Simulation summary

TaRuO4 (I41md), (310) surface
functional: r2SCAN
E_surf: 1.56 J/m²

Al5AsP4 (Cmc21)
functional: r²SCAN+rVV10
calculated band-gap energy: 2.21 eV

Hf2ThN4 (Pnma)
functional: r2SCAN
volume: 13.2 A^3/atom

RhBiSb (P21/c), (100) surface, sites: 1
functional: RPA, on RPBE's structures
O adsorption energy (RPA): 1.14 eV
OH adsorption energy E_ads calculated within the random-phase approximation (RPA): 0.53 eV
ΔE_O* − ΔE_OH* at the RPA level: 0.62 eV

Ta3O7I (Cmcm)
functional: r2SCAN
calculated smallest direct band-gap energy Eg,dir: 1.25 eV

Cu3MgSc4 (Im-3m), (321) surface
functional: r2SCAN
E_surf: 1.30 J/m²

MnSiAs2O6 (P21/c)
functional: r²SCAN+U
ΔEf: -2.00 eV per atom

Ti10ScCuO22 (C2/m)
functional: r²SCAN+U
calculated band-gap energy: 0.09 eV